Calculated properties

c-silicon, complex formed by an O interstitial and a C interstitial, charge +1, spin 1/2, about Cs symmetry, nucleus: Si with 4 Si at 2.33 to 2.36 Å, 5.15 Å from the atom with the most spin, mean of 2 alike by r2SCAN on HSE06 geometries (remark: sensitive to the k-mesh; the isotropic part lacks core polarization) → isotropic part of the ²⁹Si hyperfine tensor -13.5 MHz, ²⁹Si anisotropic hyperfine parameter b (with A∥ = a + 2b) -2.03 MHz